Computed values

Within r²SCAN+rVV10, the Pt(111)/baddeleyite-structured ZrO₂(111) interface (remark: this method failed a lab check: a work of adhesion's change between two substrates) is found to have a work of separation of 1.22 J m-2, an adhesion energy Wad (capped at twice the metal's surface energy) of 1.22 J m-2 and a θc of 115 deg.